Simulation summary

bare monoclinic HfO2(-111), surface Hf atom (bonded to 5 O, and to F of the adsorbate; 1.4 Å below the adsorbate-free surface's top heavy atom) beside reacted XeF2 (split into Xe (on Hf) and 2 × F (on Hf)), coverage 0.76 per nm² / PBEsol ΔSCF on r²SCAN+rVV10 geometries (remark: its lab check passed, but had no case like this; its calibration, in a metal, may not carry over; other products may be lower; less sure for a transition metal in a compound) / Hf 4f7/2 core-electron binding energy (CEBE) from the adsorbate-free substrate's vacuum level on a scale anchored to one measured line: 21.32 eV
α-cristobalite SiO2(101) with 4.9 single silanols per nm², Hf atom (bonded to 4 O, and to 2 O of the surface) of intact adsorbed Hf(OMe)4, coverage 0.61 per nm² / PBEsol ΔSCF on r²SCAN+rVV10 geometries (remark: its lab check passed, but had no case like this; its calibration, in a metal, may not carry over; less sure for a transition metal in a compound) / Hf 4f7/2 core-electron binding energy (CEBE) from the adsorbate-free substrate's vacuum level on a scale anchored to one measured line: 21.34 eV